With r2SCAN+rVV10, we obtain for MoPd6Al (P4/mmm) an enthalpy of formation of -0.33 eV per atom.
Calculations on Mn3PdAs (#115) with r2SCAN yield an enthalpy of formation of -0.03 eV per atom.
Calculations on GeSi6C7 (#119) with r2SCAN yield an enthalpy of formation of -0.25 eV per atom.
With r2SCAN+D3(BJ), we obtain for CuGaSiSe4 (#82) (remark: doubtful: it includes the strain energy of another functional's geometry) an enthalpy of formation of -0.53 eV per atom.
Calculations on CdAl2S4 (P-42m) with HSE06 yield an enthalpy of formation of -1.07 eV per atom.
Calculations on HgGa4Bi4Se (#160) with r2SCAN yield an enthalpy of formation of -0.08 eV per atom.
With PET-OMat-S (machine-learned potential), we obtain for Ba2HfS4 (I4/mmm) an enthalpy of formation of -1.93 eV per atom.
With PBEsol, we obtain for Ca3Cu2Ga (#123) an enthalpy of formation of -0.15 eV per atom.
Calculations on bismuth selenoiodide (#186) with PET-OMAD-S+D3(BJ) (machine-learned potential) yield an enthalpy of formation of -0.59 eV per atom. In experiments on BiSeI (Pnma), the formation enthalpy is -27.2 kcal/mol (vapour pressure measurement).
With r2SCAN, we obtain for Zn4CdS3Se2 (I4mm) an enthalpy of formation of -0.64 eV per atom.
With LDA, we obtain for ZrNiCuAl (F-43m) an enthalpy of formation of -0.53 eV per atom.
With MACE-MPA-0 (machine-learned potential), we obtain for ordered NbW0.5Mo0.5 (#35) an enthalpy of formation of -0.04 eV per atom.